First-principles data

| Compound | Case | Method | Remark | Result |
|---|---|---|---|---|
| amorphous indium-gallium oxide (2:1 In:Ga) | O atom (bonded to 3 In and 1 Ga at 1.97 to 2.20 Å), defect-free quenched configuration #8 | DFT (r2SCAN) | such values missed their lab check; a learned potential made the glass | C_Q(¹⁷O) 2.81 MHz; EFG tensor asymmetry 0.62 |
| initially bare monoclinic HfO2(-111), after adding 10.7 HCl per nm² | one impact of a neutral 25 eV Ar atom, normal incidence, impact parameters 1.65 Å to Cl (1.4 Å deep) and 0.67 Å to H (4.0 Å deep), slab at 0 K, depth measured from the topmost host atom, positive inward | r²SCAN molecular dynamics | one trajectory, not a mean | r(projectile–nearest atom) at t = 1.2 fs 3.70 Å; r(projectile–nearest atom) at t = 7.1 fs 3.26 Å; r(projectile–nearest atom) at t = 13 fs 2.89 Å; r(projectile–nearest atom) at t = 18.9 fs 2.65 Å; r(projectile–nearest atom) at t = 24.9 fs 2.58 Å; r(projectile–nearest atom) at t = 30.9 fs 2.71 Å |
| the aqueous cleavage of the Si-O bond of SiF3-OSi(OH)3 (a cluster model of SiO2) by water | 2 further explicit waters, in pure water, associative path | ωB97M-V/C-PCM//B3LYP-D4 | this method missed its lab check | ΔG(separated reactants → reactant complex) at 25 °C 8.7 kJ/mol; ΔG‡(TS1) vs. separated reactants (Si–O formation, 25 °C) 24.5 kJ/mol; Gibbs free energy of the first intermediate (adduct) relative to the separated reactants at 25 °C 9.6 kJ/mol; ΔG of TS2 vs. separated reactants (H transfer, 25 °C) 18.2 kJ/mol; ΔG of the second intermediate vs. separated reactants (adduct, 25 °C) 19.8 kJ/mol; ΔG(TS3, H transfer) vs. separated reactants at 25 °C 36.1 kJ/mol |
| 2H-aluminum nitride | native N interstitial paired with Ge incorporated on the Al sublattice, Cs-symmetric defect, net charge -2 | DFT (r2SCAN) | - | N–Ge bond length at the defect 1.771 Å; total spin magnetic moment 0 μ_B |